We ran r²SCAN on Ag3AuLa2 (Pmm2) and found that its real relative permittivity (n² − k²) at 633 nm is -7.8 and its ε″(633 nm) is 8.0.
We ran r2SCAN+rVV10 on IrLa3Te2 (Fddd) and found that its mean atomic volume is 32 Å^3/atom.
When hexagonal Gd2O3 (P-3m1) is calculated with r²SCAN, the Bader volume averaged over Gd sites is 14.6 Å³ and the Bader volume averaged over O sites is 13.9 Å³.
We ran r²SCAN on Ge2Rh2Sc (I4/mmm) and found that its electronic density of states at the Fermi level N(E_F) is 0.48 per eV per atom.
When Au3Ba8N (C222) is calculated with r²SCAN, the barium 5p occupation number per atom is 6.0, the Ba 5p-band center vs. E_F (occupied states) is -14.50 eV, the gold 5d occupation number per atom is 9.8, the Au 5d-band center vs. E_F (occupied states) is -4.90 eV, the nitrogen 2p occupation number per atom is 4.8 and the N 2p-band center vs. E_F (occupied states) is -2.12 eV.
We ran r²SCAN on AuPd2Zn3 (P4/mmm) and found that its dip position in the reflection spectrum is 390 nm and its reflectivity at the dip is 36 %.
When O8Sr3Ta2 (R-3m) is calculated with r²SCAN, the energy offset between the first and second valence bands is 0.02 eV.
We ran r²SCAN on NSiZr3 (Cmcm) and found that its average Bader charge of Zr is 1.31 e, its average Bader charge of Si is -1.99 e and its average Bader charge of N is -1.93 e.